First-principles data

formula  system  functional  shortest bond length W-W [Å]  longest bond length W-W [Å]  bond length W-N (to the adsorbate) [Å]  bond length W-C (to the adsorbate) [Å]
clean W(110) surface  surface W atom (bonded to 10 W, and to N and C of the adsorbate; 0.1 Å above the adsorbate-free surface's top heavy atom) beside intact adsorbed 1,2,4-triazole, adsorbed at a surface density of 0.88 × 10¹⁴ per cm²  r²SCAN+rVV10  2.70  3.30  2.11  2.43